When orthorhombic GaAl2N3 (Cmc2_1, orthorhombic) (temperature: 300) is calculated with derived from AMSET without the carriers' screening of phonons (r2SCAN's bands fitted to HSE06's, with spin-orbit coupling), and from the phonons' Boltzmann equation (r2SCAN), the dimensionless figure of merit at 600 K, optimized over hole concentration, with the phonon thermal conductivity scaled from 300 K is 0.0102.

When K3AsSe3 (P213) is calculated with derived from AMSET without the carriers' screening of phonons (r2SCAN's bands fitted to HSE06's, with spin-orbit coupling), and from the phonons' Boltzmann equation (r2SCAN+rVV10), the dimensionless figure of merit at 600 K, optimized over hole concentration, with the phonon thermal conductivity scaled from 300 K is 0.085.

We ran derived from AMSET without the carriers' screening of phonons (r2SCAN's bands fitted to HSE06's, with spin-orbit coupling), and from the phonons' Boltzmann equation (r2SCAN+rVV10) on monoclinic TlYP2Se6 (P2_1, monoclinic) and found that its dimensionless figure of merit at 600 K, optimized over hole concentration, with the phonon thermal conductivity scaled from 300 K is 0.401.

We ran derived from AMSET without the carriers' screening of phonons (r2SCAN's bands fitted to HSE06's, with spin-orbit coupling), and from the phonons' Boltzmann equation (r2SCAN+rVV10) on monoclinic ordered Hg0.5Zn0.5Te0.25S0.75 (C2, monoclinic) and found that its dimensionless figure of merit at 600 K, optimized over hole concentration, with the phonon thermal conductivity scaled from 300 K is 0.572.

When monoclinic Ag2CdGeTe4 (Pc, monoclinic) (temperature: 600, bands: hse06, carriers: holes, doping: 19) is calculated with derived from AMSET without the carriers' screening of phonons (r2SCAN's bands fitted to HSE06's, with spin-orbit coupling), and from the phonons' Boltzmann equation (r2SCAN), the dimensionless figure of merit at 600 K, optimized over hole concentration, with the phonon thermal conductivity scaled from 300 K is 1.18.

When rhombohedral magnesium cyanamide (R-3m, rhombohedral) is calculated with derived from AMSET without the carriers' screening of phonons (r2SCAN's bands fitted to HSE06's, with spin-orbit coupling), and from the phonons' Boltzmann equation (r2SCAN), the dimensionless figure of merit at 600 K, optimized over hole concentration, with the phonon thermal conductivity scaled from 300 K is 0.0279.

When orthorhombic Cu2SiS3 (Cmc2_1, orthorhombic) is calculated with derived from AMSET without the carriers' screening of phonons (r2SCAN's bands fitted to HSE06's, with spin-orbit coupling), and from the phonons' Boltzmann equation (r2SCAN), the dimensionless figure of merit at 600 K, optimized over hole concentration, with the phonon thermal conductivity scaled from 300 K is 0.276.

We ran derived from AMSET without the carriers' screening of phonons (r2SCAN's bands fitted to HSE06's, with spin-orbit coupling), and from the phonons' Boltzmann equation (r2SCAN+rVV10) on orthorhombic KLuZnTe3 (Cmcm, orthorhombic) and found that its dimensionless figure of merit at 600 K, optimized over hole concentration, with the phonon thermal conductivity scaled from 300 K is 0.314.

We ran derived from AMSET without the carriers' screening of phonons (r2SCAN's bands fitted to HSE06's, with spin-orbit coupling), and from the phonons' Boltzmann equation (r2SCAN+rVV10) on tetragonal ordered Mg0.5Hg0.25Zn0.25Se (I-42m, tetragonal) and found that its dimensionless figure of merit at 600 K, optimized over hole concentration, with the phonon thermal conductivity scaled from 300 K is 0.333.

When tetragonal CdBeSe2 (I-42d, tetragonal) is calculated with derived from AMSET without the carriers' screening of phonons (r2SCAN's bands fitted to HSE06's, with spin-orbit coupling), and from the phonons' Boltzmann equation (r2SCAN), the dimensionless figure of merit at 600 K, optimized over hole concentration, with the phonon thermal conductivity scaled from 300 K is 0.145.

We ran derived from AMSET without the carriers' screening of phonons (r2SCAN's bands fitted to HSE06's, with spin-orbit coupling), and from the phonons' Boltzmann equation (r2SCAN) on Ag4SiO4 (P42/n) and found that its dimensionless figure of merit at 600 K, optimized over hole concentration, with the phonon thermal conductivity scaled from 300 K is 0.439.

When tetragonal Al2SiTe (I-42d, tetragonal) is calculated with derived from AMSET without the carriers' screening of phonons (r2SCAN's bands fitted to HSE06's, with spin-orbit coupling), and from the phonons' Boltzmann equation (r2SCAN+rVV10), the dimensionless figure of merit at 600 K, optimized over hole concentration, with the phonon thermal conductivity scaled from 300 K is 0.198.

We ran derived from AMSET without the carriers' screening of phonons (r2SCAN's bands fitted to HSE06's, with spin-orbit coupling), and from the phonons' Boltzmann equation (r2SCAN+rVV10) on monoclinic ordered CuGaSe1.5S0.5 (C2, monoclinic) and found that its dimensionless figure of merit at 600 K, optimized over hole concentration, with the phonon thermal conductivity scaled from 300 K is 0.311.

When monoclinic AgCd2GaSe2S2 (Cm, monoclinic) is calculated with derived from AMSET without the carriers' screening of phonons (r2SCAN's bands fitted to HSE06's, with spin-orbit coupling), and from the phonons' Boltzmann equation (r2SCAN+rVV10), the dimensionless figure of merit at 600 K, optimized over hole concentration, with the phonon thermal conductivity scaled from 300 K is 0.443.

We ran derived from AMSET without the carriers' screening of phonons (r2SCAN's bands fitted to HSE06's, with spin-orbit coupling), and from the phonons' Boltzmann equation (r2SCAN+rVV10) on orthorhombic ordered ZnSe0.25S0.75 (Pmn2_1, orthorhombic) and found that its dimensionless figure of merit at 600 K, optimized over hole concentration, with the phonon thermal conductivity scaled from 300 K is 0.056.

When monoclinic lead hexaselenohypodiphosphate (P2_1/c, monoclinic) is calculated with derived from AMSET without the carriers' screening of phonons (r2SCAN's bands fitted to HSE06's, with spin-orbit coupling), and from the phonons' Boltzmann equation (r2SCAN+rVV10), the dimensionless figure of merit at 600 K, optimized over hole concentration, with the phonon thermal conductivity scaled from 300 K is 0.69.

We ran derived from AMSET without the carriers' screening of phonons (r2SCAN's bands fitted to HSE06's, with spin-orbit coupling), and from the phonons' Boltzmann equation (r2SCAN+rVV10) on TlSe-type thallium indium ditelluride and found that its dimensionless figure of merit at 600 K, optimized over hole concentration, with the phonon thermal conductivity scaled from 300 K is 0.591.

When tetragonal Bi2OSe2 (P4/nmm, tetragonal) is calculated with derived from AMSET without the carriers' screening of phonons (r2SCAN's bands fitted to HSE06's, with spin-orbit coupling), and from the phonons' Boltzmann equation (r2SCAN+rVV10), the dimensionless figure of merit at 600 K, optimized over hole concentration, with the phonon thermal conductivity scaled from 300 K is 0.73.

We ran derived from AMSET without the carriers' screening of phonons (r2SCAN's bands fitted to HSE06's, with spin-orbit coupling), and from the phonons' Boltzmann equation (r2SCAN) on chalcopyrite magnesium silicon arsenide and found that its dimensionless figure of merit at 600 K, optimized over hole concentration, with the phonon thermal conductivity scaled from 300 K is 0.102.

We ran derived from AMSET without the carriers' screening of phonons (r2SCAN's bands fitted to HSE06's, with spin-orbit coupling), and from the phonons' Boltzmann equation (r2SCAN+rVV10) on tetragonal Ag2HgSiTe4 (I-4, tetragonal) (temperature: 300) and found that its dimensionless figure of merit at 600 K, optimized over hole concentration, with the phonon thermal conductivity scaled from 300 K is 1.66.

We ran derived from AMSET without the carriers' screening of phonons (r2SCAN's bands fitted to HSE06's, with spin-orbit coupling), and from the phonons' Boltzmann equation (r2SCAN) on Rb2SiAs2 (Ibam) and found that its dimensionless figure of merit at 600 K, optimized over hole concentration, with the phonon thermal conductivity scaled from 300 K is 0.217.

When rhombohedral RhTe6Cl3 (R-3c, rhombohedral) is calculated with derived from AMSET without the carriers' screening of phonons (r2SCAN's bands fitted to HSE06's, with spin-orbit coupling), and from the phonons' Boltzmann equation (r2SCAN+rVV10), the dimensionless figure of merit at 600 K, optimized over hole concentration, with the phonon thermal conductivity scaled from 300 K is 0.292.

When pyrite-type CdS2 (Pa-3, cubic) is calculated with derived from AMSET without the carriers' screening of phonons (r2SCAN's bands fitted to HSE06's, with spin-orbit coupling), and from the phonons' Boltzmann equation (r2SCAN), the dimensionless figure of merit at 600 K, optimized over hole concentration, with the phonon thermal conductivity scaled from 300 K is 0.478.

When tetragonal AgZn2GaO4 (I-42m, tetragonal) is calculated with derived from AMSET without the carriers' screening of phonons (r2SCAN's bands fitted to HSE06's, with spin-orbit coupling), and from the phonons' Boltzmann equation (r2SCAN), the dimensionless figure of merit at 600 K, optimized over hole concentration, with the phonon thermal conductivity scaled from 300 K is 0.11.

When rhombohedral SrSn3Te4 (R-3m, rhombohedral) (temperature: 600, bands: hse06, carriers: holes, doping: 19) is calculated with derived from AMSET without the carriers' screening of phonons (r2SCAN's bands fitted to HSE06's, with spin-orbit coupling), and from the phonons' Boltzmann equation (r2SCAN+rVV10), the dimensionless figure of merit at 600 K, optimized over hole concentration, with the phonon thermal conductivity scaled from 300 K is 0.295.

When orthorhombic MgSn2O3 (Pnma, orthorhombic) is calculated with derived from AMSET without the carriers' screening of phonons (r2SCAN's bands fitted to HSE06's, with spin-orbit coupling), and from the phonons' Boltzmann equation (r2SCAN), the dimensionless figure of merit at 600 K, optimized over hole concentration, with the phonon thermal conductivity scaled from 300 K is 0.109.

We ran derived from AMSET without the carriers' screening of phonons (r2SCAN's bands fitted to HSE06's, with spin-orbit coupling), and from the phonons' Boltzmann equation (r2SCAN) on orthorhombic CaPb2O3 (Pnma, orthorhombic) and found that its dimensionless figure of merit at 600 K, optimized over hole concentration, with the phonon thermal conductivity scaled from 300 K is 0.080.

We ran derived from AMSET without the carriers' screening of phonons (r2SCAN's bands fitted to HSE06's, with spin-orbit coupling), and from the phonons' Boltzmann equation (r2SCAN) on half-Heusler TaRhSn and found that its dimensionless figure of merit at 600 K, optimized over hole concentration, with the phonon thermal conductivity scaled from 300 K is 0.36.

We ran derived from AMSET without the carriers' screening of phonons (r2SCAN's bands fitted to HSE06's, with spin-orbit coupling), and from the phonons' Boltzmann equation (r2SCAN+rVV10) on monoclinic Sn2SiSe6 (C2/c, monoclinic) and found that its dimensionless figure of merit at 600 K, optimized over hole concentration, with the phonon thermal conductivity scaled from 300 K is 0.358.

When orthorhombic AgCd2InS4 (Pmn2_1, orthorhombic) (temperature: 300) is calculated with derived from AMSET without the carriers' screening of phonons (r2SCAN's bands fitted to HSE06's, with spin-orbit coupling), and from the phonons' Boltzmann equation (r2SCAN+rVV10), the dimensionless figure of merit at 600 K, optimized over hole concentration, with the phonon thermal conductivity scaled from 300 K is 0.472.

When Cd2SiS4 (I-42m) is calculated with derived from AMSET without the carriers' screening of phonons (r2SCAN's bands fitted to HSE06's, with spin-orbit coupling), and from the phonons' Boltzmann equation (r2SCAN+rVV10), the dimensionless figure of merit at 600 K, optimized over hole concentration, with the phonon thermal conductivity scaled from 300 K is 0.108.

When AgCuZnSiTe4 (I-4) is calculated with derived from AMSET without the carriers' screening of phonons (r2SCAN's bands fitted to HSE06's, with spin-orbit coupling), and from the phonons' Boltzmann equation (r2SCAN+rVV10), the dimensionless figure of merit at 600 K, optimized over hole concentration, with the phonon thermal conductivity scaled from 300 K is 0.6.